First-principles data

[r²SCAN] amorphous InGaZnO4 of low density (4.75 g/cm³), In atom (bonded to 5 O; 3.73 Å from the defect) at an O vacancy holding one H (charge -1; as H on metal; the missing O was bonded to 2 In, 1 Ga and 1 Zn; nearest metals Zn at 2.1 Å, Ga at 2.2 Å, In at 2.6 Å, Ga at 3.2 Å and In at 3.2 Å) (remark: not checked against measurements; a learned potential made the glass; it may ionize in a larger cell; metals trap two of the electrons, and in HSE06 such forms are almost never as stable as charge +1; includes a lasting rearrangement of the glass; without the cell's charged background, about 0.2 eV higher per unit of positive charge; with the core hole its sign may differ): initial-state In 1s core-level shift (CLS) from the mean In binding energy in the defect-free film = -0.15 eV, initial-state In 1s core-level shift (CLS) from the same atom's binding energy in the pristine structure = 0.11 eV